r²SCAN predicts that a Zn atom (bonded to 4 O; 2.32 Å from the defect) at interstitial H (charge +1; as a hydroxyl; nearest metals Zn at 2.3 Å, Ga at 2.4 Å, In at 2.5 Å, In at 2.8 Å and Zn at 3.0 Å) in non-crystalline InGaZnO4 formed by cooling at 3 kelvin per picosecond (remark: not checked against measurements; a learned potential made the glass; includes a lasting rearrangement of the glass; without the cell's charged background, about 0.2 eV higher per unit of positive charge; with the core hole its sign may differ) has an initial-state Zn 1s core-level shift (CLS) from the mean Zn binding energy in the defect-free film of -0.41 eV and an initial-state chemical shift of the Zn 1s XPS binding energy from the same atom's defect-free value of 0.04 eV.